Task: estimate the HSE06 + SOC result for monoclinic Br4 Nb1 (C2/m).
Answer: S (undoped, 900 K) -766 μV K⁻¹

Task: estimate the r²SCAN + SOC result for electrons in orthorhombic O4 Se3 Sm4 (Amm2).
Answer: thermopower at 600 K for a doping level of 1e+18 cm⁻³ -587 μV K⁻¹, thermopower at 600 K for a doping level of 1e+19 cm⁻³ -390 μV K⁻¹, thermopower at 600 K for a doping level of 1e+20 cm⁻³ -207 μV K⁻¹ and thermopower at 600 K for a doping level of 1e+21 cm⁻³ -65 μV K⁻¹

Task: estimate the r²SCAN and r²SCAN+rVV10 result for orthorhombic Br3 In1 Mg1 (Pnma).
Answer: static relative permittivity 19.0

Q: What does r²SCAN + SOC give for electrons in rhombohedral As1 Ba6 P3 (R3)?
A: The thermopower at 600 K for a doping level of 1e+18 cm⁻³ is -435 μV K⁻¹, the thermopower at 600 K for a doping level of 1e+19 cm⁻³ is -243 μV K⁻¹ and the thermopower at 600 K for a doping level of 1e+20 cm⁻³ is -90 μV K⁻¹.

Q: What does r2SCAN meta-GGA give for tetragonal Ge1 La2 Mo1 O8 (I-4) (remark: without LO-TO splitting)?
A: The top zone-centre optical mode is 901 cm^-1.

Q: What does r²SCAN+U give for tetragonal O4 Ta1 Ti1 (I41md)?
A: The first-neighbor distance r(Ta–O) is 1.94 Å and the first-neighbor distance r(Ti–O) is 1.99 Å.

Q: What does r²SCAN+rVV10 give for C6H6N9Na3O3 (P-62c)?
A: The centroid of the Na-projected phonon DOS is 187 cm^-1, the centroid of the C-projected phonon DOS is 916 cm^-1, the centroid of the O-projected phonon DOS is 357 cm^-1, the centroid of the N-projected phonon DOS is 655 cm^-1 and the centroid of the H-projected phonon DOS is 1655 cm^-1.

Q: What does HSE06 + SOC give for holes in tetragonal As2 Bi1 O8 Y1 (I-4m2)?
A: The thermopower at 600 K for a doping level of 1e+18 cm⁻³ is 654 μV K⁻¹, the thermopower at 600 K for a doping level of 1e+19 cm⁻³ is 456 μV K⁻¹, the thermopower at 600 K for a doping level of 1e+20 cm⁻³ is 260 μV K⁻¹ and the thermopower at 600 K for a doping level of 1e+21 cm⁻³ is 83 μV K⁻¹.

Task: estimate the r²SCAN+U and HSE06 result for monoclinic H1 K1 O7 Se2 V1 (P21/m) (remark: has imaginary modes).
Answer: optical permittivity ε_opt 3.17, refractive index 1.78, birefringence 0.198, reflectivity below the band gap 0.079, clamped-ion polarisability 16.7 Å³ per formula unit and highest polar LO phonon frequency 1488 cm^-1

Task: estimate the r2SCAN meta-GGA result for orthorhombic Ga5 P3 S1 Se2 (Pmm2).
Answer: first-neighbor distance r(Ga–S) 2.22 Å, first-neighbor distance r(Ga–P) 2.35 Å and first-neighbor distance r(Ga–Se) 2.42 Å

Q: What does r²SCAN+rVV10 give for monoclinic I1 Sb1 Te1 (C2/m)?
A: The F_vib including zero-point energy at 50 K is 14 meV atom⁻¹, the F_vib including zero-point energy at 100 K is 5 meV atom⁻¹, the F_vib including zero-point energy at 200 K is -29 meV atom⁻¹, the F_vib including zero-point energy at 298 K is -76 meV atom⁻¹, the F_vib including zero-point energy at 600 K is -262 meV atom⁻¹ and the F_vib including zero-point energy at 1000 K is -569 meV atom⁻¹.

Task: estimate the r2SCAN meta-GGA result for tetragonal Au4 Ca1 Mg2 (I4/mmm).
Answer: resistivity at 300 K with current parallel to a 9.9 micro-ohm cm and c-axis resistivity at 300 K 14 micro-ohm cm